First-principles data

Sn3Si6C (space group No. 44) | PET-OMAD-S (machine-learned potential) | Voigt–Reuss–Hill shear modulus: 35.92 GPa | Young's modulus (Voigt–Reuss–Hill average): 93.41 GPa | polycrystalline Poisson's ratio ν (Hill average): 0.300 | estimated Vickers hardness (empirical correlation): 5.424 GPa | longitudinal sound velocity vl (polycrystalline): 5.508 km s⁻¹ | transverse acoustic velocity vT in polycrystalline form: 2.943 km s⁻¹